DFT results

formula  space group  theory  remark  result
tetragonal LaTiPt2Zn  I-4m2, #119  r2SCAN  metallic, and in good metals electrons carry most of the heat  bulk over shear modulus 5.65; longitudinal sound speed 3.77 km/s; transverse sound speed 1.43 km/s; mean sound speed 1.62 km/s; Debye temperature 178 K; minimum lattice thermal conductivity 0.50 W/(m K)
tetragonal V4Mo3Ir  P4/mmm, #123  r2SCAN  -  formation energy -0.32 eV per atom
orthorhombic LaZn3As3  Pnma, #62  r2SCAN  -  elastic constant (C44) 47.4 GPa; elastic constant (C55) 33.1 GPa; elastic constant (C66) 32.0 GPa
orthorhombic Nd2Co2SiC  Immm, #71  r2SCAN  -  absorption of a small sphere in water (400 to 700 nm) 20 μm²/μm³; absorption of a small sphere in water (700 to 1350 nm) 4.9 μm²/μm³
monoclinic NaLiMn(CO3)(PO4)  P2_1, #4  r2SCAN+U  -  effective density of valence states at 300 K 5.9e+20 per cm³; distance to the next valence band of its spin 0.00 eV; distance to the valence top of the other spin 0.79 eV
monoclinic CsAgScCl5  C2/c, #15  r2SCAN+rVV10  -  mean Bader charge (Cs) 0.88 e; mean Bader charge (Ag) 0.62 e; mean Bader charge (Sc) 2.02 e; mean Bader charge (Cl) -0.70 e
monoclinic Hf2Zr2Pd  C2/m, #12  r2SCAN  metallic, and in good metals electrons carry most of the heat  bulk over shear modulus 2.98; longitudinal sound speed 4.04 km/s; transverse sound speed 1.95 km/s; mean sound speed 2.19 km/s; Debye temperature 237 K; minimum lattice thermal conductivity 0.58 W/(m K)
monoclinic Tl2VBr4Cl2  C2/m, #12  r2SCAN+U+rVV10  -  electron density of states mass 7.6 m_e; effective density of conduction states at 300 K 5.2e+20 per cm³; distance to the next conduction band of its spin 0.03 eV; hole mass 2.5 m_e; hole density of states mass 3.9 m_e; effective density of valence states at 300 K 1.9e+20 per cm³
hexagonal Mn2GaN  P6_3/mmc, #194  r2SCAN  -  electrons per atom (filled shells, Mn 3d) 5.5; band centre from the Fermi level (filled shells, Mn 3d) -3.23 eV; electrons per atom (filled shells, Ga 4s) 1.2; band centre from the Fermi level (filled shells, Ga 4s) -6.77 eV; electrons per atom (filled shells, Ga 4p) 2.4; band centre from the Fermi level (filled shells, Ga 4p) -3.90 eV
orthorhombic LiSCN  Pnma, #62  r2SCAN  -  electron mass within layers 1.7 m_e; electron density of states mass 8.0 m_e; effective density of conduction states at 300 K 5.7e+20 per cm³; distance to the next conduction band 0.00 eV; hole mass 1.3 m_e; hole mass within layers 0.92 m_e
trigonal AcZnIO6  P312, #149  r2SCAN shifted to the HSE06 gap  -  refractive index at long wavelengths 1.85; electronic permittivity 3.42; refractive index at 589 nm 1.87; birefringence at long wavelengths 0.005; birefringence at 589 nm 0.006; Abbe number 46
trigonal AcGaNpO6  P312, #149  r2SCAN  -  calculated least direct gap 2.03 eV; calculated band gap with spin-orbit coupling 1.80 eV
KSr4Sb3O12  Im-3m  HSE06  -  calculated band gap 4.19 eV
trigonal TaWC  P3m1, #156  r2SCAN  -  nearest neighbours (W–C) 2.13 Å; nearest neighbours (Ta–C) 2.17 Å
monoclinic Ni8Ir2Zn  C2/m, #12  r2SCAN  -  magnetic moment 0.57 μB per atom
Eu5In2Sb6  Pbam  r2SCAN+rVV10  -  electrons per atom (filled shells, Eu 5d) 1.5; electrons per atom (filled shells, Eu 4f) 6.9; band centre from the Fermi level (filled shells, Eu 4f) -0.36 eV; electrons per atom (filled shells, In 5s) 1.1; band centre from the Fermi level (filled shells, In 5s) -6.60 eV; electrons per atom (filled shells, In 5p) 1.9
ScTiN2  P4/mmm  r2SCAN  -  states at the Fermi level per eV per atom of its element (Sc 3d) 0.17; states at the Fermi level per eV per atom of its element (Ti 3d) 0.76; states at the Fermi level per eV per atom of its element (N 2p) 0.085
tetragonal SrPd2Ge2  I4/mmm, #139  r2SCAN  -  wavelength (dip in reflectance) 480 nm; reflectance (dip in reflectance) 32 %
tetragonal TiPd6Au  P4/mmm, #123  r2SCAN  -  formation energy -0.39 eV per atom
Ba2Au3InGa4  P-4m2  r2SCAN  -  volume 23.4 Å³ per atom
Sr2PdHfO6  P21/c  r2SCAN shifted to the HSE06 gap  -  refractive index at long wavelengths 2.29; electronic permittivity 5.23; refractive index at 589 nm 2.41; birefringence at long wavelengths 0.010; birefringence at 589 nm 0.011; Abbe number 13
orthorhombic Ca3ZnO4  Cmmm, #65  r2SCAN  -  bulk modulus 127 GPa
cubic RaSnO3  Pm-3m, #221  r2SCAN  -  electron effective mass 0.17 electron masses
FeF4  P21/c  r2SCAN+U+rVV10  -  shear modulus 20.0 GPa; Young's modulus 49.1 GPa; Poisson ratio 0.23; density 3.70 g/cm³; hydrostatic bulk modulus 26.2 GPa; universal anisotropy index 3.7
tetragonal Y2Pd9Sb  P4/mmm, #123  r2SCAN  -  elastic constant (C11) 208 GPa; elastic constant (C12) 113 GPa; elastic constant (C13) 117 GPa; elastic constant (C33) 204 GPa; elastic constant (C44) 73.8 GPa; elastic constant (C66) 68.3 GPa
TlNpBr6  C2/m  r2SCAN+rVV10 shifted to the HSE06 gap  -  refractive index at 589 nm (along b) 2.35; refractive index at 589 nm (nearly perpendicular to the ab plane) 2.45; refractive index at 589 nm (at 8° from a) 2.65
NH4Fe(SO4)2·2H2O  P1  r2SCAN+U+rVV10  -  Curie Weiss temperature -1.5 K
tetragonal CrCo2ZnC  P4/mmm, #123  r2SCAN  -  magnetic moment 0.89 μB per atom
triclinic C18H14Cl4CuN4O10  P-1, #2  r2SCAN+rVV10  -  electron density of states mass 16 m_e; effective density of conduction states at 300 K 1.7e+21 per cm³; distance to the next conduction band of its spin 0.06 eV; distance to the conduction bottom of the other spin 0.05 eV; hole mass 7.0 m_e; hole density of states mass 6.4 m_e
tetragonal BaLaRh2N2  P-4m2, #115  r2SCAN  -  absorption of a small sphere in water (400 to 700 nm) 25 μm²/μm³; absorption of a small sphere in water (700 to 1350 nm) 7.9 μm²/μm³
monoclinic FrY(CO3)2  C2/c, #15  r2SCAN  -  electron effective mass 1.10 electron masses
orthorhombic CsBa2I5  Immm, #71  r2SCAN+rVV10  -  field gradient Vzz (Cs) -2.88 ×10²¹ V/m²; field gradient's asymmetry (Cs) 0.43; quadrupole coupling size (Cs) 0.239 MHz; highest NQR line (Cs) 0.050 MHz; field gradient Vzz (Ba) -4.51 ×10²¹ V/m²; field gradient's asymmetry (Ba) 0.74